With HLE16, we obtain for orthorhombic FeK₂Se₂ [Ibam, #72] a largest spin moment on one atom of 3.361 μB.

Calculations on orthorhombic TaY₂P₃O [Immm, #71] with GGA-PBEsol yield an elastic Debye temperature of 360.9 K.